Calculated properties

[r2SCAN] triclinic CaSi2O5 (P-1): calculated smallest direct gap = 6.09 eV
[HSE06] walstromite (BaCa2Si3O9): calculated smallest direct gap = 6.58 eV, calculated SOC-corrected band gap = 6.58 eV